Formula	Space group	System	Method	Remark	Result
hydroxylated anatase TiO2 (001) facet with 4.7 singly coordinated OH groups per nm²	-	N atom (in C11H24HfN3; bonded to H, 2 C and Hf) of reacted HfCp(NMe2)3 (turned into C11H24HfN3 (with H from the slab, on O)), coverage 0.78 per nm²	HSE06 ΔSCF on r2SCAN+rVV10 geometries	not checked against measurements; the real surface's full reconstruction is left out; other products may be lower	XPS N 1s chemical shift referenced to N bonded to 2 C and one Hf in gaseous tris(dimethylamido)cyclopentadienylhafnium 2.20 eV
gas-phase dissociative electron attachment e⁻ + Sn(SiMe3)Cl3 → Sn(SiMe3)Cl2⁻ + Cl	-	-	r2SCAN-D4//ωB97X-D3(BJ)	not checked against measurements	Eth (thermochemical, 0 K) 1.01 eV
an isolated pair of neutral Cl and Pd atoms	-	lowest electronic state found, head-on collision, by centre-of-mass energy	scalar-relativistic LDA	not checked against measurements	distance of closest approach at 1 eV 1.649 angstrom; distance of closest approach at 3 eV 1.584 angstrom; distance of closest approach at 10 eV 1.443 angstrom; distance of closest approach at 30 eV 1.250 angstrom; distance of closest approach at 100 eV 1.006 angstrom; distance of closest approach at 300 eV 0.793 angstrom
the aqueous conversion of [Ge(C6H6O7)(OH)2(H2O)] (trigonal bipyramidal, singlet, ligand bound by 1 alcohol O and 1 carboxyl O, protonated at carboxyl O ×2) to [Ge(C6H7O7)(OH)3] (tetrahedral, singlet, ligand bound by 1 alcohol O, protonated at carboxyl O ×3)	-	balanced by liquid water; ligand, in any protonation state: citrate	r2SCAN-D4/SMD//B3LYP-D4 with no outer waters	not checked against measurements	change in standard Gibbs free energy at 25 °C 7.0 kJ/mol
CH3CH2CH2CH3 adsorbed on the Si-terminated C54 TiSi2(111) surface	-	-	detailed balance with unit sticking on r2SCAN+rVV10//rev-vdW-DF2	the same calculation in rev-vdW-DF2 missed its lab check on binding energies	log₁₀ of the desorption rate coefficient in s⁻¹ at 200 °C 11.9; log₁₀ of the desorption rate coefficient in s⁻¹ at 300 °C 12.4; log₁₀ of the desorption rate coefficient in s⁻¹ at 400 °C 12.7
bare AlN(10-10) surface	-	C atom (in C3H9Si; bonded to 3 H and Si; one of 2 alike) of reacted SiMe3Cl (split into C3H9Si (on Al and N) and Cl (on Al)), coverage 1.08 per nm²	HSE06 ΔSCF on r2SCAN+rVV10 geometries	its lab check passed, but had no case like this; other products may be lower	BE(C 1s) relative to E_vac of the surface prior to adsorption (single-line experimental calibration) 288.81 eV
non-crystalline In–Ga–Zn oxide with [In]:[Ga]:[Zn] = 4:1:1	-	O atom (bonded to 2 In and 2 Ga; 3.64 Å from the defect) at interstitial H (charge -1; as H on metal; nearest metals Zn at 1.6 Å, In at 1.8 Å, In at 3.0 Å, Ga at 3.2 Å and In at 3.2 Å)	r2SCAN	not checked against measurements; a learned potential made the glass; usually not the lowest form at this charge; without the cell's charged background, about 0.2 eV higher per unit of positive charge; with the core hole its sign may differ	initial-state O 1s core-level shift (CLS) from the mean O binding energy in the defect-free film -0.12 eV; defect-induced initial-state shift in the O 1s binding energy of the same atom -0.07 eV
solid Sn(tBu)Cl3	-	molecular crystal, space group P21/m, 2 formula units per primitive cell	rev-vdW-DF2	this method missed its lab check on differences between like compounds; melting and decomposition are ignored; this method overstates metal-organics' vapor pressures, on average over tenfold; this functional's sublimation energies depend on the pseudopotentials	log10 VP (Pa, 25 °C) 0.4; log10 VP (Pa, 75 °C) 2.5; log10 VP (Pa, 125 °C) 4.1; equilibrium sublimation temperature at p = 1 Torr 337 K
gaseous SiCl2I	-	name: dichloroiodosilyl radical	ωB97M-V//ωB97X-D3(BJ)	-	AIE 7.53 eV
Ag at the symmetric tilt GB in hcp Ru with boundary plane (10-11) and tilt axis [1-210]	-	substituting for Ru, 7.6 solute atoms per nm²	LAK + Landauer transport	the same calculation in r2SCAN missed its lab check on pure metals' clean boundaries; may not be converged	ΔRA relative to the clean boundary 0.386 fΩ m²; resistance–area product (RA) 0.674 fΩ m²; mean probability of electron backscattering at the interface 52.3 %; conductance per area from the Landauer formula 0.7763 ×10¹⁵ S/m²
the gas-phase reaction AlH2(MeCp) → AlH + cyclo[C(CH3)CHCH2CHCH]	-	-	transition-state theory on ωB97M(2)//PBE0-D3(BJ) with Lindemann falloff	the same calculation in ωB97M-V missed its lab check on main-group rates; a bond opens before this saddle, over an unknown barrier	upper bound on the rate constant as log10(k/s⁻¹), 300 °C, 100 Pa N2 -6.7
crystalline silicon (Fd-3m) with 3.9×10²⁰ cm⁻³ of antimony impurities occupying 0.781% of the lattice sites	-	periodic array of neutral dopants, at the undoped r2SCAN lattice, no spin-orbit coupling	r2SCAN	not checked against measurements	v_doped/v_undoped (band velocity at the Fermi surface, supercell folding corrected) 1; Fermi-surface spectral weight of the unfolded band 97 %; Sb-derived fraction of the band at the Fermi level EF 3.2 %; projected weight of the undoped band on the atom to be replaced, at the Fermi surface 0.8 %
low-density amorphous InGaZnO4 (4.75 g/cm³)	-	O atom (bonded to 2 In and 2 Zn at 1.96 to 2.24 Å), defect-free, quenched sample 7	r2SCAN	such values missed their lab check; a learned potential made the glass	nuclear quadrupole coupling constant C_Q of ¹⁷O 1.90 MHz; asymmetry parameter η of the electric field gradient tensor 0.83
aqueous [VO2(C2H3O2)(OH)]⁻	-	tetrahedral, singlet, ligand bound by 1 carboxyl O; ligand, in any protonation state: acetate	ωB97M-V/SMD//B3LYP-D4 with no outer waters	-	q_IAO(V) 1.42 e; intrinsic atomic orbital charge on the acetate ligand -0.59 e; mean IAO partial charge per oxo oxygen -0.70 e; net IAO charge on coordinated hydroxide -0.43 e; net atomic charge of the most positive H from IAO population analysis 0.411 e
isolated neutral Ni–W diatomic system	-	lowest electronic state found, relative to the separate atoms	scalar-relativistic r2SCAN	not checked against measurements; lacks spin-orbit coupling, which matters here	interatomic potential energy U(r) at r = 1 Å 135.0 eV; interatomic potential energy U(r) at r = 1.1 Å 80.01 eV; interatomic potential energy U(r) at r = 1.2 Å 47.17 eV; interatomic potential energy U(r) at r = 1.3 Å 27.49 eV; interatomic potential energy U(r) at r = 1.4 Å 15.55 eV; interatomic potential energy U(r) at r = 1.5 Å 8.289 eV
bare m-ZrO2(-111) surface	-	Zr atom (in C6H18N3Zr; bonded to 3 N, and to 3 O of the surface) of reacted Zr(NMe2)4 (split into C6H18N3Zr (on O and Zr) and C2H6N (on Zr)), coverage 0.75 per nm²	r2SCAN on r2SCAN+rVV10 geometries	other products may be lower	ground-state partial charge on Zr from Bader analysis 2.48 e; Bader charge on core-ionised Zr, counting the hole's positive charge 2.44 e; change in adsorbate Bader electron population from the ground state to the core-hole state (overestimates electron transfer) 0.44
Al2O3(0001) (α phase, clean surface)	-	C atom (bonded to H and 2 C, and to Al of the surface; one of 2 alike) of intact adsorbed MgCp2, coverage 0.73 per nm²	r2SCAN ΔSCF on r2SCAN+rVV10 geometries	its lab check passed, but had no case like this; partly dissociated, with a bond stretched by over 18%	BE(C 1s) relative to E_vac of the surface prior to adsorption (single-line experimental calibration) 289.01 eV
borophosphosilicate glass with a 3:2:14 molar ratio of boron to phosphorus to silicon (model composition Si28B6P4O75)	-	reaction B-O + H2O → B-OH + H-O of one molecule with one B-O bond, at one 1.37 Å bond picked for a low transition state, with the attacked B bonded to 3 O, and the leaving O to 1 B and 1 Si at an angle of 123° to the bond	rev-vdW-DF2 on r2SCAN+rVV10 geometries	the same calculation in r2SCAN+rVV10 missed its lab check on reaction energies; the glass is a bond-switching model; other bonds change too	energy of reaction from the separated gas molecule and glass, negative when energetically favored -0.30 eV
diamond cubic Si	Fd-3m	B on Si's site next to S on Si's site, charge 0, spin 1/2, about C3v symmetry, nucleus: Si with 4 Si at 2.36 Å, 9.33 Å from the atom with the most spin, mean of 3 alike	r2SCAN on HSE06 geometries	probably depends on the cell's size; rough, as it's sensitive to the k-mesh; the isotropic part lacks core polarization	²⁹Si a_iso -17.5 MHz; axial component b of the ²⁹Si hyperfine tensor (A∥ = a + 2b) -0.20 MHz
amorphous In-Zn oxide (In:Zn = 1:2)	-	O atom (bonded to 1 In and 3 Zn at 1.95 to 2.27 Å) (the higher in coupling of 2 such), defect-free, quenched sample 2	r2SCAN	such values missed their lab check; a learned potential made the glass	nuclear quadrupole coupling constant C_Q of ¹⁷O -2.28 MHz; asymmetry parameter η of the electric field gradient tensor 0.38
rutile magnesium fluoride	-	Y(Mg) defect	DD-RSH-CAM	a lower state may be missing; a further charge may be stable; this method missed its lab check	q_max (stable charge states) 1 e; lower limit of the stable charge states -1 e
monoclinic HfO2	P21/c	Hg on Hf's site, net spin 1 μB at charge -3 and 0 μB at charge -4, in a metastable form at charge -3	HSE06	one charge is never the lowest (negative U); it has rearranged away from the named sites	mass-weighted displacement ΔQ between charge states -3 and -4 6.57 amu^½ Å; largest atomic displacement between the -3 and -4 charge states 0.41 angstrom
C-decorated Σ5 (310)[001] symmetric tilt grain boundary in bcc Mo	-	interstitial, 1.27 solute atoms per nm²	PBEsol + Landauer transport	the same calculation in r2SCAN missed its lab check on pure metals' clean boundaries	ΔRA relative to the clean boundary 0.092 fΩ m²; resistance–area product (RA) 0.729 fΩ m²; mean probability of electron backscattering at the interface 48.0 %; conductance per area from the Landauer formula 0.6584 ×10¹⁵ S/m²
isolated neutral H–He diatomic system	-	lowest electronic state found	scalar-relativistic r2SCAN	-	highest occupied molecular orbital energy at a separation of 0.25 Å -3.04 eV; highest occupied molecular orbital energy at a separation of 0.3 Å -2.96 eV; highest occupied molecular orbital energy at a separation of 0.35 Å -2.84 eV; highest occupied molecular orbital energy at a separation of 0.4 Å -2.65 eV; highest occupied molecular orbital energy at a separation of 0.45 Å -2.48 eV; highest occupied molecular orbital energy at a separation of 0.5 Å -2.44 eV
surface reaction SiHI* → SiI* + H* on the Si-terminated IrSi(011) surface (axes b < a < c)	-	-	r2SCAN+rVV10//rev-vdW-DF2	the same calculation in rev-vdW-DF2 missed its lab check; the saddle has no imaginary mode on a rigid slab	Ea from the adsorbed reactant 0.50 eV
amorphous ternary oxide containing indium and gallium in a mole ratio of 3 to 1	-	In atom (bonded to 6 O; 3.05 Å from the defect) at interstitial H (charge +1; as a hydroxyl; nearest metals Ga at 2.3 Å, In at 2.6 Å, In at 2.8 Å, In at 3.0 Å and In at 3.0 Å)	LAK on r2SCAN geometries	such values missed their lab check, which had only other elements; a learned potential made the glass	¹¹⁵In C_Q -376 MHz
amorphous SiO2 with 4.1×10¹⁴ OH/cm²	-	H2 adsorbed on a full inhibitor layer of 2,2,6,6-tetramethyl-3,5-heptanedione (enol) (bound by Hthd + OH* → C11H19O2* + H2O; 1.4 per nm²), 1.45 nm² cell, gas at 10 Pa	transition-state theory on ωB97M-V//r2SCAN+rVV10	r2SCAN+rVV10 missed its lab check on layers' densities and losses; one patch of a glass that a learned potential made; the reference surface relaxed to a lower form; the slab has a lower form	lg θeq for molecular adsorption at 250 °C, with no reactions considered -8.2
non-crystalline In–Ga–Zn oxide with [In]:[Ga]:[Zn] = 3:1:2	-	random atom, defect-free	LAK ΔSCF on r2SCAN geometries	not checked against measurements; a learned potential made the glass	mean O 1s binding energy of 56 sites minus that of all O atoms in the defect-free film -0.06 eV; lowest of 56 site-resolved oxygen 1s binding-energy shifts, with the oxygen mean in the defect-free film taken as zero -0.81 eV; maximum ΔEB(O 1s) over 56 sites, referenced to the mean for O in the defect-free film 0.89 eV; 1-sigma scatter of the oxygen 1s core-electron binding energy shift (ΔCEBE) across 56 sites 0.37 eV; ΔBE(O 1s) vs. the defect-free film's O mean, avg. of the 3 sites bonded to 2 In + 1 Ga -0.06 eV; O 1s BE shift vs. the defect-free film's O mean (average of the 4 sites with 2 In, 1 Ga, and 1 Zn nearest neighbors) 0.04 eV
gas-phase reaction Pb(NEt2)2 → PbH(NEt2) + EtN=CHMe	-	-	PBE0-D3(BJ)	not checked against measurements	ΔH_298K for the reaction 86.7 kJ/mol; reaction entropy at 298 K and 1 bar 190 J/(mol K)
gaseous ZrCl2(NH2)⁻	-	singlet, anion of: amidodichlorozirconium	ωB97X-D3(BJ)	-	central atom–ligand distance d(Zr–Cl) 2.420 angstrom; Zr-N internuclear distance 2.053 angstrom; angle Cl-Zr-Cl 125 °; angle between the Zr–Cl and Zr–N bonds 117 °
Ti2AlN	P63/mmc	H(i) migration, no tunneling, in the fastest direction, within the (001) plane	r2SCAN+rVV10 + harmonic transition-state theory on rescaled r2SCAN geometries and vibrations	not checked against measurements	common logarithm of the diffusion constant in m² s⁻¹ at 100 °C -12.4; common logarithm of the diffusion constant in m² s⁻¹ at 400 °C -9.7; common logarithm of the diffusion constant in m² s⁻¹ at 800 °C -8.5; diffusion Ea (local Arrhenius slope, 400 °C) 0.44 eV; log₁₀ of the diffusivity prefactor in m²/s at 400 °C -6.4
an extra Ba atom in fluorosilicate glass (SiOF) with 7% F	-	mean over cells' lowest sites	r2SCAN	not checked against measurements; the glass is a bond-switching model	(2+/0) charge transition level above the VBM 4.21 eV